DFT results

## F-doped amorphous In-Zn-O (one F_O, In:Zn = 5:1), O site with Zn–O = 2.07 Å and In–O = 2.16, 2.19, 2.33 Å before defect formation, EF = E_CBM, chemical potentials from ½F2 and ½O2
HISS results
remark: a learned potential made the glass; not checked against measurements; one site in one model; includes a lasting rearrangement of the glass
E^f (q = -1): 0.86 eV

## O interstitial in amorphous InGaZnO4 (cooling rate 270 K/ps), averaged over sites, Fermi level at EC, chemical potential from ½O2
HSE06 (relaxed in HSE06) results
remark: a learned potential made the glass; not checked against measurements, and a related check on crystals missed
E^f (q = 0): 0.89 eV
E^f (q = -1): 0.09 eV
E^f (q = -2): -1.26 eV

## cyclo[C(CH3)(SiI)CHCHCHCH] on the Si termination of PtSi(011) (axis setting b < a < c)
rev-vdW-DF2 results
remark: this method missed its lab check
energy of formation from CH4(g), SiH4(g), HI(g) and H2(g): 3.79 eV

## CH3CNC on Ru(10-15)
RPBE//rev-vdW-DF2 results
remark: the same calculation in rev-vdW-DF2 missed its lab check
ΔEf (vs. CH4(g), NH3(g), H2(g)): 4.02 eV